We ran DFT (LDA) on a Sn-for-Te substitution (Sn(Te)) (site 1 of 5) in In2Te5(I) (5% Sn doping) and found that its calculated widest gap near the Fermi level is 0.248 eV and its calculated gap between filled and empty levels is 0.248 eV.
We ran PBEsol+D3(BJ) on BiGaO3 (space group Pnma) and found that its hole mass (harmonic mean over directions) is 1.178 m_e.
We ran HSE12 on Ca2Pt3PdAl4 (space group P-4m2, #115) and found that its density of states within about 0.4 eV of the Fermi level is 0.363 states/eV per atom.
When a neutral Ti antisite on the Al site (Ti(Al)) in TiCu2Al (space group P2/m, #10) (supercell size: 36 atoms) is calculated with DFT (r2SCAN), the density of states within about 0.4 eV of the Fermi level is 0.782 states/eV per atom.
When Sn5Ge9Si2 (space group Cm) is calculated with DFT (r2SCAN), the lattice constant a is 7.260 Å, the lattice constant b is 4.191 Å and the lattice constant c is 27.68 Å.
When a Re-for-Au substitution (Re(Au)) in B11 TiAu (1 out of 16) is calculated with WC (remark: doubtful: the average over energy may be far from the value at the Fermi level itself, and can even change the other way), the density of states within about 0.4 eV of the Fermi level is 0.698 states/eV per atom.
We ran optPBE-vdW on a (101)-oriented RuRh4Al5 surface (space group P4/mmm, #123) (8.7-Å-thick slab) and found that its density of states within about 0.2 eV of the Fermi level is 0.500 states/eV per atom.
When Cr substituting for Hf in 1T-HfS2 (space group P-3m1) (1 in 9) is calculated with r2SCAN+rVV10 (remark: doubtful: the moment doesn't fit the electron count, so bands are partly filled on this k-mesh), the net spin moment of the cell is 2.893 μB and the largest spin moment on one atom is 2.844 μB.
When a (110)-oriented Hf3TaRh2 surface (space group P4/mmm, #123) (6.9-Å-thick slab) is calculated with r2SCAN+SOC, the calculated band gap is 0.00 eV.
When a neutral Si monovacancy (V(Si)) (site 1 of 5) in ordered Si0.5Sn0.5 (space group Imm2, #44) (supercell size: 30 atoms) is calculated with DFT (r2SCAN), the calculated gap between filled and empty levels is 0.000 eV.
We ran hybrid DFT (HSE06) on a Cu-for-Ru substitution (Cu(Ru)) (site 3 of 3) in Ca2Ru3CoB4 (space group P-4m2, #115) (1 out of 12) (remark: doubtful: it includes the strain energy of another functional's geometry) and found that its substitution energy is 0.96 eV.
When neutral Li at an interstitial site (Li(i)) in BaVAsO6 (space group P312, #149) (supercell size: 27 atoms) is calculated with DFT (PBEsol), the net spin moment of the cell is 0.923 μB and the largest spin moment on one atom is 0.247 μB.
When a Nb-for-Ge substitution (Nb(Ge)) in beta-MoGe2 (space group I4/mmm, #139) (1 out of 18) is calculated with OFR2 (remark: doubtful: it includes the strain energy of another functional's geometry), the substitution energy is 1.18 eV.
We ran DFT (PBEsol) on Pt2Au2Cu3 (space group P-1) (remark: doubtful: it relaxed to a cell whose proportions differ from the given one's by over 8%) and found that its bulk modulus is 196 GPa.
We ran DFT (r2SCAN) on Ag7HgAl4 (space group P1) (close pair) and found that its shortest distance between the two Hg atoms is 2.992 Å.
We ran hybrid DFT (HSE06) on CaZnO2 (space group P3_121, #152) and found that its energy of formation is -2.18 eV/atom.
When Rb substituting for Sr in SrH4N2 (space group Fddd) (1 in 4) is calculated with MS0 (remark: doubtful), the net spin moment of the cell is 1 μB.
When a Br-for-S substitution (Br(S)) in Ni5GeS2 (space group I4/mmm, #139) (1 out of 8) is calculated with DFT (LDA), the density of states within about 0.4 eV of the Fermi level is 0.635 states/eV per atom and the largest spin moment on one atom is 0.001 μB.
We ran MS0 on a (100)-oriented Sr3BiS4 surface (space group I4/mmm, #139) (15.0-Å-thick slab) (remark: doubtful: it includes the strain energy of another functional's geometry) and found that its surface energy is 0.36 J/m2.
When a (001)-oriented Ce2Ni2Sn surface (space group Immm, #71) (7.7-Å-thick slab) is calculated with PBEsol+SOC, the surface energy is 1.35 J/m2.
When the (100) surface of Y2Co2Zn (space group Immm) (4.0 Å film) is calculated with DFT (r2SCAN), the work function is 3.05 eV.
When a (110)-oriented CoNi3Cu2 surface (space group P4mm, #99) (5.2-Å-thick slab) is calculated with DFT (PBEsol), the work function is 4.95 eV.
We ran hybrid DFT (HSE06) on Bi substituting for Ir (site 2 of 2) in TaIr (space group Pmma, #51) (1 out of 12) and found that its density of states within about 0.4 eV of the Fermi level is 0.575 states/eV per atom.
When MnFe3Se4F4 (space group P3m1) is calculated with hybrid DFT (HSE06), the largest spin moment on one atom is 4.283 μB.
When neutral interstitial Au (Au(i)) in ordered SrAu2In0.5Ga1.5 (space group P-4m2, #115) (30-atom supercell, elemental reference states) is calculated with DFT (r2SCAN), the defect formation energy is 0.84 eV.
We ran rev-vdW-DF2 on Y5Rh2Pt (space group Fmmm, #69) and found that its density of states within about 0.4 eV of the Fermi level is 0.858 states/eV per atom.
When a neutral S antisite on the Se site (S(Se)) (site 2 of 2) in La4IrSe2S (space group P2/m, #10) (supercell size: 32 atoms) is calculated with DFT (r2SCAN), the mean outward shift of the defect site's first shell of neighbours is -0.054 Å and the largest shift of a host atom is 0.070 Å.
When the (110) surface of ScAgZn2 (space group F-43m) (11.3 Å film) is calculated with DFT (PBEsol) (remark: doubtful), the density of states within about 0.2 eV of the Fermi level is 0.539 states/eV per atom.
When Ca2Rh2As (space group P-1, #2) is calculated with DFT (PBEsol), the density of states within about 0.4 eV of the Fermi level is 0.372 states/eV per atom.
We ran PBEsol+DMFT on a Ni-for-Fe substitution (Ni(Fe)) in Sr2FeGa3 (space group P6_3/mmc, #194) (1 out of 6) (remark: not the ground state) and found that its largest lasting moment of a d shell in the paramagnet is 1.711 μB and its largest instantaneous moment of a d shell is 2.272 μB.
When Pt substituting for Mn in MnGa4 (space group Im-3m) (1 in 8) is calculated with DFT (PBEsol), the density of states within about 0.4 eV of the Fermi level is 0.478 states/eV per atom, the spin polarisation near the Fermi level is 15.11 % and the largest spin moment on one atom is 1.192 μB.
We ran DFT (r2SCAN) on Sn3SiO8 (space group P2/m) and found that its energy of formation is -2.02 eV/atom.